Crystal  System  Theory  Remark  Forward energy barrier [eV]  Reverse reaction barrier [eV]  Reaction energy (negative = exothermic) [eV]
a Si dangling bond (backed by three Si) near the interface of HfSiO4 on Si(001)  0.5 Å into the Si from interface 2, the lower (001) face of Si against HfSiO4, total charge 0, reaction: Si• + HF → Si-F + H  r2SCAN+rVV10  one path at one site in one model; the released atom ends up bonded, not free; not checked against measurements  1.43  1.69  -0.25